Q: What does BEEF-vdW give for MgZnSeTe [Cc, monoclinic]?
A: The electron effective mass is 0.14 electron masses.

Task: estimate the DFT (PBEsol) result for calcium indium sulfide (CaIn$_{2}$S$_{4}$) [Cccm, orthorhombic] (remark: doubtful).
Answer: electron effective mass 0.27 electron masses

Q: What does DFT (PBEsol) give for CdTiWO$_{6}$ [P312, trigonal] (remark: doubtful)?
A: The electron effective mass is 1.40 electron masses.

Q: What does HSE12s give for BaBi$_{2}$O$_{4}$ [Cmcm, orthorhombic]?
A: The electron effective mass is 0.59 electron masses.

Q: What does HSE06 hybrid DFT give for KICl [Cm, monoclinic]?
A: The electron effective mass is 1.10 electron masses.

Task: estimate the DFT (PBEsol) result for SnHfS$_{2}$Se$_{2}$ [C2, monoclinic].
Answer: electron effective mass 0.59 electron masses

Task: estimate the TASK result for Ga$_{2}$Al$_{5}$As$_{2}$Sb$_{5}$ [R3m, rhombohedral].
Answer: electron effective mass 0.17 electron masses

Q: What does r2SCAN+rVV10 give for ordered Mg$_{0.5}$Hg$_{0.5}$S [R3m, rhombohedral]?
A: The electron effective mass is 0.14 electron masses.

Task: estimate the DFT (PBEsol) result for Ag2MgSnS3Se [Cm] (remark: doubtful: the gap is so narrow that the bands may be inverted).
Answer: electron effective mass 0.09 electron masses

Q: What does r2SCAN meta-GGA give for Ba$_{6}$ZrTe$_{3}$Se$_{5}$ [Fmm2, orthorhombic]?
A: The electron effective mass is 0.71 electron masses.

Task: estimate the PBEsol+D3+SOC result for ordered Mg$_{0.5}$Zn$_{0.5}$Se [P3m1, trigonal].
Answer: electron effective mass 0.13 electron masses

Task: estimate the mBEEF result for Sr$_{2}$HfZrO$_{6}$ [I4/m, tetragonal].
Answer: electron effective mass 0.66 electron masses

Q: What does r2SCAN+D4 give for CdAsO$_{2}$Cl [P2$_{1}$/m, monoclinic]?
A: The electron effective mass is 0.76 electron masses.

Task: estimate the DFT (PBEsol) result for CaSc$_{2}$Se$_{4}$ [I422, tetragonal].
Answer: electron effective mass 1.00 electron masses

Task: estimate the DFT-LDA result for Cs2SnCl5Br [I4mm].
Answer: electron effective mass 0.51 electron masses

Task: estimate the r2SCAN meta-GGA result for Ba$_{3}$Ti$_{2}$O$_{7}$ [I4/mmm, tetragonal].
Answer: electron effective mass 0.69 electron masses

Task: estimate the HLE17 result for CsCdTlCl$_{6}$ [P312, trigonal].
Answer: electron effective mass 1.99 electron masses

Q: What does MGGAC give for AuIrSe$_{2}$ [R$\bar{3}$m, rhombohedral]?
A: The electron effective mass is 0.36 electron masses.

Q: What does r2SCAN meta-GGA give for Ca$_{2}$MgS$_{3}$ [Immm, orthorhombic] (remark: doubtful)?
A: The electron effective mass is 0.44 electron masses.

Q: What does SOGGA give for ScGaAl$_{2}$N$_{4}$ [R3m, rhombohedral] (remark: doubtful)?
A: The electron effective mass is 0.25 electron masses.

Task: estimate the DFT (PBEsol) result for MgZnCd$_{2}$TeSe$_{3}$ [Cm, monoclinic].
Answer: electron effective mass 0.09 electron masses

Q: What does r2SCAN meta-GGA give for LaLuCu$_{2}$O$_{2}$Te$_{2}$ [P4mm, tetragonal]?
A: The electron effective mass is 1.30 electron masses.

Task: estimate the DFT (PBEsol) result for AlIn$_{3}$S$_{2}$Se$_{4}$ [Cm, monoclinic].
Answer: electron effective mass 0.23 electron masses

Q: What does TASK give for NaBiHf$_{2}$O$_{6}$ [R3, rhombohedral]?
A: The electron effective mass is 0.61 electron masses.

Q: What does HSE06 hybrid DFT give for ScGa$_{2}$AlN$_{4}$ [P2/m, monoclinic]?
A: The electron effective mass is 0.29 electron masses.

Q: What does GLLB-SC give for NBrCl [P$\bar{1}$, triclinic] (remark: doubtful)?
A: The electron effective mass is 2.26 electron masses.

Task: estimate the HLE17 result for PbZn$_{4}$Se$_{5}$ [Imm2, orthorhombic].
Answer: electron effective mass 0.88 electron masses

Task: estimate the r2SCAN meta-GGA result for SnSi4Ge5 [Imm2] (remark: doubtful).
Answer: electron effective mass 0.26 electron masses

Task: estimate the r2SCAN meta-GGA result for Rb2MgGeTe4 [I-42m].
Answer: electron effective mass 0.43 electron masses

Task: estimate the DFT (PBEsol) result for GaAlB2N4 [Amm2].
Answer: electron effective mass 0.50 electron masses

Task: estimate the TASK result for YLuV$_{2}$O$_{8}$ [I$\bar{4}$, tetragonal].
Answer: electron effective mass 2.95 electron masses

Task: estimate the DFT-LDA result for CsNaAuBi [Ama2].
Answer: electron effective mass 0.20 electron masses